Computed values

[HSE06] interstitial H near the interface of SiO2 on relaxed Si0.5Ge0.5(001), 0.3 Å into the Si0.5Ge0.5 from interface 1, 2 Si neighbours at charge +1, 1 Si at charge -1 (remark: one site in one model; a metastable level; this method missed its lab check; includes rebonding): E_T,vert(0→+1) − E_V(Si0.5Ge0.5) = -0.20 eV, E(q = +1, geometry of q = 0) − E(q = +1, relaxed geometry) = 0.96 eV, ΔQ (+1/0) = 4.5 amu^½ Å